Calculated properties

SrHf5 (space group P2/m), +0.75% uniaxial strain along [010] by r²SCAN → lattice constant a 6.105 Å, lattice constant b 3.203 Å, lattice constant c 7.806 Å, density 10.72 g/cm³, mean distance to the nearest neighbour 3.060 Å, shortest distance from Sr to its first shell of neighbours 3.203 Å